DFT results

Ca2Ni4Ge3As (space group P4mm) by r²SCAN → incompressibility 98 GPa
LiRhO2 (space group Fd-3m) by r²SCAN → incompressibility 133 GPa
monoclinic SrLaN4 (space group C2) by r²SCAN → incompressibility 86 GPa
orthorhombic AgScTe2O8 (space group Cmmm) by r²SCAN → incompressibility 148 GPa